Computed values

With r2SCAN molecular dynamics, we obtain for one impact of a neutral 5 eV Cl atom on Br-Si(100)(2×1) with one Si-Br bond on each dimer atom (polar angle 0°, aim 0.1 Å from highest Si, trajectory clearing Br at 2.1 Å above the top by 0.77 Å and Si at the top by 0.10 Å, T_slab = 0 K, depth origin at the host's highest atom, positive downward) (remark: one trajectory, not a mean) a kinetic energy of the slab (at 1.3 fs) of 0.00 eV, a kinetic energy of the slab (at 13 fs) of 0.00 eV, a kinetic energy of the slab (at 24.7 fs) of 0.00 eV, a kinetic energy of the slab (at 36.7 fs) of 0.06 eV, a kinetic energy of the slab (at 45.6 fs) of 0.69 eV and a kinetic energy of the slab (at 57.5 fs) of 2.58 eV.